First-principles data

compound, symmetry, theory, result
Co3MnSc2, "Cmmm, no. 65", PBEsol, density 6.681 g/cm³; mean distance to the nearest neighbour 2.522 Å; lattice constant a 4.162 Å; lattice constant b 12.63 Å; lattice constant c 3.043 Å; mean distance from the Co site to its first shell of neighbours 2.731 Å
Sc2NbSbO8, Cmmm, r²SCAN, density 5.023 g/cm³; mean distance to the nearest neighbour 1.996 Å; lattice constant a 6.623 Å; lattice constant b 6.848 Å; lattice constant c 6.305 Å; mean distance from the Nb site to its 6 nearest neighbours 2.004 Å